Q: What does r²SCAN+rVV10 give for a surface Si atom (bonded to H and 3 Si; 2.0 Å below the adsorbate-free surface's top heavy atom) beside reacted Cl2 (split into 2 × Cl (on Si)) on Si(110) slab with every first-layer Si singly terminated by H (surface coverage 0.80 nm⁻²) (remark: other products may be lower)?
A: The bond length Si-H is 1.49 Å, the shortest bond length Si-Si is 2.33 Å and the longest bond length Si-Si is 2.35 Å.